With MACE-MPA-0 (machine-learned potential), we obtain for CaLaPt₄ intermetallic in F4̄3m, cubic an arithmetic mean of the Voigt and Reuss shear moduli of 49.38 GPa, a polycrystalline Young's modulus (Hill) of 131.6 GPa, a stiffness matrix element C11 of 180.8 GPa, a stiffness matrix element C12 of 105.5 GPa, a stiffness matrix element C44 of 59.20 GPa and a ν (Hill average) of 0.332. With HSE06, we obtain for Zr₃Mn₃Co₃SiGe₂ in Imm2, orthorhombic a calculated energy band gap of 1.3 eV. Calculations on SiO₂ in C2, monoclinic (-0.75% uniaxial strain along [100]) with r2SCAN yield a cell parameter a of 7.545 Å, a b-axis lattice constant of 11.99 Å, a c lattice constant of 4.914 Å, a density ρ of 1.959 g/cm3, a mean nearest-neighbour (NN) spacing of 1.612 Å and a shortest center-to-vertex distance in the O coordination polyhedron of 1.601 Å. Experimentally, unstrained SiO2 (hexagonal quartz-like) has a density of 2.65 g/cm³. With MACE-MPA-0 (machine-learned potential), we obtain for In₃V₂NiSe₆ (indium vanadium nickel selenide) in P6̄2m, hexagonal a highest Γ-point phonon frequency of the simulation cell of 259.1 1/cm. Calculations on Sc₂YAl₂N₅ (scandium yttrium aluminum nitride) in R3m, rhombohedral (-1.5% biaxial strain in the (0001) plane) with HISS yield a calculated lowest direct bandgap of 2.611 eV, an energy difference ΔE with respect to the unstrained lattice of 8.501 meV atom⁻¹ and an average in-plane stress (tensile positive) of -8.787 GPa. Calculations on CoB (cobalt boride) in P6̄m2, hexagonal (on the lattice of RuB) with HSE06 (remark: without LO-TO splitting) yield a highest-frequency Γ mode without LO–TO splitting of 418 1/cm. Calculations on C49-TiSi₂ (-2% biaxial strain in the (100) plane) with AM05 yield an average DOS within approximately ±0.2 eV of the Fermi level of 0.259 states/eV per atom, an energy difference ΔE with respect to the unstrained lattice of 9.837 meV atom⁻¹ and an average in-plane stress (tensile positive) of -5.801 GPa. With PBEsol, we obtain for Ag₃Pd intermetallic in I4/mmm, tetragonal (on the lattice of Ag3Cu) a calculated energy band gap of 0.0 eV. Calculations on ordered Ta₀.₅Nb₁.₅Ni in Amm2, orthorhombic with PET-MAD-S 1.6 (machine-learned potential) (remark: without LO-TO splitting) yield a highest-frequency Γ mode without LO–TO splitting of 255 1/cm. With OFR2, we obtain for La₂CaAl intermetallic in P4/mmm, tetragonal a formation energy per atom of -0.1 eV atom⁻¹. With r2SCAN, we obtain for 15R-ZnS (+3% biaxial strain in the (0001) plane) (remark: doubtful: a label or description may not fit the structure that was computed) a calculated lowest direct bandgap of 2.509 eV. Experimentally, unstrained ZnS (sphalerite, F-43m) has a band gap of 3.6 eV (at Γ). With PBEsol, we obtain for LuZr₄ intermetallic in I4/m, tetragonal (on the lattice of ScZr4) an intrinsic resistivity at 300 K of 50 uOhm cm.